Computed values

monoclinic Li4NbFe3O12 in P2, No. 3
functional: r2SCAN
remark: not the ground state
maximum site-projected spin moment: 2.359 μB

palmierite-type strontium orthovanadate, Sn dopant on a vanadium site (Sn(V)), Sn doping level: 25%
functional: PBEsol
remark: doubtful: the cell's symmetry or starting geometry may have kept it from a lower structure
maximum site-projected spin moment: 0.290 μB

CmCl3 in P63/m
functional: MS0
maximum site-projected spin moment: 6.619 μB

monoclinic AgAuCu2F12 in C2, No. 5
functional: r2SCAN
maximum site-projected spin moment: 0.904 μB
mixing energy relative to AgCuF6 and AuCuF6 in the P312 structure: -46.84 meV atom⁻¹